compound & space group & case & method & remark & result \\
\hline
MoO$_4$Zr & I4$_1$/amd, No. 141 & $\mathrm{Ti_{Zr}}$, site fraction 1/4 & GGA-PBEsol & - & net magnetic moment of the simulation cell (spin only) 8 μB; largest atomic spin magnetic moment 1.345 μB \\
Sr3SSe2 & Immm & neutral Se vacancy, 30-atom cell & PBEsol+D3 & - & net magnetic moment of the simulation cell (spin only) 0.000 μB; largest atomic spin magnetic moment 0.000 μB \\
Br$_4$FeLi$_2$ & Cmmm, No. 65 & $\mathrm{Cu_{Fe}}$, site fraction 1/4 & GGA-PBEsol & - & net magnetic moment of the simulation cell (spin only) 13 μB; largest atomic spin magnetic moment 3.592 μB \\
cubic calcium metasilicate perovskite & - & $\mathrm{Nb_{Ca}}$, site fraction 1/8 & r2SCAN+D3(BJ) & - & net magnetic moment of the simulation cell (spin only) 3 μB; largest atomic spin magnetic moment 2.189 μB \\
RhCoNi4Al6 & Pmm2 & neutral Ni vacancy (site 4 of 4), 24-atom cell & r2SCAN+rVV10 & doubtful & net magnetic moment of the simulation cell (spin only) 2.227 μB \\
Cu$_2$RbS$_4$V & Ama2, No. 40 & $\mathrm{P_{S}}$ (next to 2 Cu and 1 V), site fraction 1/16 & DFT-LDA & doubtful & net magnetic moment of the simulation cell (spin only) 0.000 μB; largest atomic spin magnetic moment 0.000 μB \\
MnMoVW & F$\bar{4}$3m, No. 216 & $\mathrm{Sb_{V}}$, site fraction 1/8 & PBEsol+SOC & doubtful: the result may owe much to the strain of another method's geometry & net magnetic moment of the simulation cell (spin only) 1.952 μB; largest atomic spin magnetic moment 0.463 μB; maximum absolute local orbital moment 0.014 μB \\
BaHfO$_8$V$_2$ & P$\bar{3}$m1, No. 164 & $\mathrm{N_{O}}$ (3-fold site), with 12.5% nitrogen & MS-PBEl & - & net magnetic moment of the simulation cell (spin only) 1 μB; largest atomic spin magnetic moment 0.542 μB \\
RbKBrI & P4/mmm & neutral Rb vacancy, 32-atom cell & AM05 & doubtful: the moment doesn't fit the electron count, so bands are partly filled on this k-mesh & net magnetic moment of the simulation cell (spin only) 0.700 μB; largest atomic spin magnetic moment 0.131 μB \\
ScGaO3 & C2/c & H substituting for O (next to 1 Ga and 2 Sc), 1 in 24 & GGA-PBEsol & doubtful: the cell isn't fully relaxed & net magnetic moment of the simulation cell (spin only) 1 μB; largest atomic spin magnetic moment 0.117 μB \\
Cu2CdSiS4 & Pmn21 & Hf substituting for Cu, 1 in 8 & SOGGA11 & - & net magnetic moment of the simulation cell (spin only) 0.926 μB; largest atomic spin magnetic moment 0.348 μB \\
silver indium telluride (AgInTe$_2$) & I$\bar{4}$2d, No. 122 & $\mathrm{Mo_{Ag}}$, with 10% molybdenum & GGA-PBEsol & doubtful & net magnetic moment of the simulation cell (spin only) 0.252 μB; largest atomic spin magnetic moment 0.105 μB \\
BrCl$_3$Nb & C2/m, No. 12 & $\mathrm{Cu_{i}}$[0], 30-site supercell & DFT-LDA & - & net magnetic moment of the simulation cell (spin only) 1 μB; largest atomic spin magnetic moment 0.275 μB \\
I$_4$STl$_6$ & P4/mnc, No. 128 & $\mathrm{Cd_{Tl}}$ (site 1 of 2), site fraction 1/24 & DFT-LDA & doubtful: the moment doesn't fit the electron count, so bands are partly filled on this k-mesh & net magnetic moment of the simulation cell (spin only) 0.501 μB; largest atomic spin magnetic moment 0.239 μB \\
MgO$_2$V & I4$_1$/amd, No. 141 & $\mathrm{Ca_{Mg}}$, site fraction 1/8 & r2SCAN meta-GGA & - & net magnetic moment of the simulation cell (spin only) 0.000 μB; largest atomic spin magnetic moment 2.324 μB \\
MgNi$_4$O$_8$ & R$\bar{3}$m, No. 166 & $\mathrm{Co_{Ni}}$ (site 2 of 2), site fraction 1/8 & WC & doubtful: the moment doesn't fit the electron count, so bands are partly filled on this k-mesh & net magnetic moment of the simulation cell (spin only) 2.687 μB; largest atomic spin magnetic moment 1.565 μB \\
IMnO$_6$Rb & P312, No. 149 & $\mathrm{Mn_{i}}$[0], 27-site supercell & PBEsol+U & - & net magnetic moment of the simulation cell (spin only) 16 μB; largest atomic spin magnetic moment 4.732 μB \\
dreyerite (bismuth vanadate) & - & $\mathrm{Br_{O}}$, site fraction 1/24 & r2SCAN+rVV10 & - & net magnetic moment of the simulation cell (spin only) 1 μB; largest atomic spin magnetic moment 0.702 μB \\
MgO & Fm-3m & Rh substituting for Mg, 1 in 27 & GGA-PBEsol & - & net magnetic moment of the simulation cell (spin only) 1 μB; largest atomic spin magnetic moment 0.677 μB \\
In3Al2P5 & Cm & neutral In vacancy (site 2 of 3), 30-atom cell & GGA-PBEsol & doubtful: the moment doesn't fit the electron count, so bands are partly filled on this k-mesh & net magnetic moment of the simulation cell (spin only) 1.474 μB; largest atomic spin magnetic moment 0.334 μB \\
AlAsIn$_6$P$_6$ & R3m, No. 160 & $\mathrm{V_{In}}$[0] (site 4 of 6), 42-site supercell & r2SCAN meta-GGA & doubtful: the moment doesn't fit the electron count, so bands are partly filled on this k-mesh & net magnetic moment of the simulation cell (spin only) 2.111 μB; largest atomic spin magnetic moment 0.475 μB \\
FeIr3 & Pm-3m & Mg substituting for Fe, 1 in 8 & AM05 & doubtful & net magnetic moment of the simulation cell (spin only) 16.09 μB \\
magnesium orthotitanate (Mg$_2$TiO$_4$) & Pbam, No. 55 & $\mathrm{Mg_{Ti}}$[0], 28-site supercell & r2SCAN+D3(BJ) & - & net magnetic moment of the simulation cell (spin only) 1.924 μB; largest atomic spin magnetic moment 0.256 μB \\
ε-tetramanganese nitride & - & $\mathrm{H_{N}}$, site fraction 1/7 & HSE12 & - & net magnetic moment of the simulation cell (spin only) 108.4 μB; largest atomic spin magnetic moment 4.182 μB \\
Au$_2$Ba$_5$O$_8$ & I4/mmm, No. 139 & $\mathrm{Zn_{Au}}$, site fraction 1/4 & TASK & - & net magnetic moment of the simulation cell (spin only) 0.997 μB; largest atomic spin magnetic moment 0.202 μB \\
Cr$_2$O$_8$PbTl$_2$ & R$\bar{3}$m, No. 166 & $\mathrm{Co_{Cr}}$, site fraction 1/4 & DFT-LDA & - & net magnetic moment of the simulation cell (spin only) 1 μB; largest atomic spin magnetic moment 0.460 μB \\
AuCu$_6$Pt & P4/mmm, No. 123 & $\mathrm{Fe_{Pt}}$, site fraction 1/4 & r2SCAN meta-GGA & - & net magnetic moment of the simulation cell (spin only) 2.8 μB; largest atomic spin magnetic moment 3.037 μB \\
sodium orthothioborate (Na$_3$BS$_3$) & C2/c, No. 15 & $\mathrm{P_{S}}$ (site 2 of 2), site fraction 1/12 & DFT-LDA & - & net magnetic moment of the simulation cell (spin only) 1 μB; largest atomic spin magnetic moment 0.809 μB \\
rhodochrosite (manganese carbonate) & R$\bar{3}$c, No. 167 & $\mathrm{V_{C}}$[0], 40-site supercell & GGA-PBEsol & - & net magnetic moment of the simulation cell (spin only) 2 μB; largest atomic spin magnetic moment 3.716 μB \\
Co$_7$FeNi$_2$ & P3m1, No. 156 & $\mathrm{Zn_{Co}}$ (site 3 of 7), with 14.3% zinc & AM05 & doubtful & net magnetic moment of the simulation cell (spin only) 13.15 μB \\
tsumoite (bismuth monotelluride) & - & $\mathrm{Sr_{Bi}}$ (site 3 of 3), site fraction 1/18 & SCAN+rVV10 & doubtful: the moment doesn't fit the electron count, so bands are partly filled on this k-mesh & net magnetic moment of the simulation cell (spin only) 0.750 μB; largest atomic spin magnetic moment 0.060 μB \\
CuAlSe2 & P42/m & Zn substituting for Cu, 1 in 8 & GGA-PBEsol & - & net magnetic moment of the simulation cell (spin only) 0.996 μB; largest atomic spin magnetic moment 0.213 μB \\